First-principles data

rocksalt indium(III) nitride, in the HfN lattice; GGA-PBEsol; GH: 140.8 GPa; aggregate Young's modulus Y (VRH): 362.9 GPa; elastic stiffness coefficient c11: 482.2 GPa; elastic stiffness coefficient c12: 187.8 GPa; elastic stiffness coefficient c44: 136.7 GPa